| Compound | Space group | System | Functional | Remark | Result |
|---|---|---|---|---|---|
| NbFeCo4 | F-43m | - | r2SCAN | - | calculated band-gap energy 0.00 eV |
| C3CdMg | P2/m | 1/1 superlattice | LDA | - | V/N 11.6 A^3/atom |
| Co2CuMo4Ni | Pmm2 | 1/1 superlattice | LDA | - | calculated band-gap energy 0.00 eV |
| Na2SrSeS | P3m1 | 3 + 3 superlattice | SOGGA | - | hole effective mass (harmonic mean over directions) 0.734 m_0 |
| ZrI2Cl | Ama2 | - | vdW-DF | doubtful | density of states within about 0.4 eV of the Fermi energy 0.628 states/eV per atom |
| Al2SeSBr2 | Pm | - | TPSS | - | onset of the high-absorption region (α ≥ 10/μm) 4.564 eV; reflectivity R(λ = 589 nm) 14.03 %; n at 589 nm 2.198; extinction coefficient κ (λ = 589 nm) 0.000; n at 193 nm 2.011; extinction coefficient κ (λ = 193 nm) 1.389 |
| GaGeIr2 | P21/c | 2/2 superlattice | r2SCAN | - | V/N 15.0 A^3/atom |
| ordered Si0.5Ge0.5O2 | I-4 | 1/1 superlattice | r2SCAN | - | electron band mass 0.54 m_0 |
| Ag2CuIn4Ni | P-6m2 | 1/1 superlattice | WC | - | V/N 18.3 A^3/atom |
| AlAuSn | P42/mmc | 1/1 superlattice | WC | - | density of states within about 0.4 eV of the Fermi energy 0.288 states/eV per atom; Hill shear modulus 16.90 GPa; Young's modulus (Voigt–Reuss–Hill average) 47.54 GPa; ν_VRH 0.407; longitudinal acoustic velocity (polycrystalline average) 3.534 km/s; aggregate shear-wave velocity VS 1.400 km/s |
| LaZrCo2SiGe | P2/m | 1 + 1 superlattice | PBEsol | - | density of states within about 0.4 eV of the Fermi energy 0.759 states/eV per atom |
| Hf4GaSn | P4/mcc | 1 + 1 superlattice | MS-B86bl | doubtful | n at 193 nm 2.031 |
| AgCuSSeSr2Te4Y2 | Cm | 2/2 superlattice | PBEsol | - | electron band mass 0.51 m_0 |
| Au2NiZn | P4/mmm | - | PBEsol+DMFT | - | maximum PM-phase persistent d-shell moment 0.135 μ_B; largest equal-time local magnetic moment of any d shell 0.956 μ_B; quasiparticle mass enhancement factor m*/mb 1.389 |
| O4SnTi | P2/c | 1/1 superlattice | PBEsol | - | calculated band-gap energy 2.65 eV |
| Co2Ni2SnSi | Pmc21 | 1 + 1 superlattice | r2SCAN | doubtful: it includes the strain energy of another functional's geometry | enthalpy of formation -0.13 eV/atom |
| Ca2O6PbZr | C2/m | - | PBEsol | - | electron band mass 0.40 m_0 |
| CoNiPt | P-6m2 | - | WC | - | magnetic moment 0.99 Bohr magnetons per atom |
| NbTa2W3 | R-3m | - | r2SCAN | - | V/N 17.6 A^3/atom |
| AsS2SbSc4 | R-3m | 1/1 superlattice | HSE06 | - | density of states within about 0.4 eV of the Fermi energy 0.338 states/eV per atom |
| CoFeMgNb | P4/mmm | 2/2 superlattice | PBEsol | - | V/N 13.2 A^3/atom |
| Sc2VPO8 | I-4m2 | 1 + 1 superlattice | r2SCAN | - | V/N 11.2 A^3/atom |
| AsGa4P2Sb | I-4 | - | rSCAN | - | electron band mass 0.09 m_0 |
| Ag3Ba4Cu3 | P21/m | 2/2 superlattice | PBEsol | - | V/N 29.6 A^3/atom |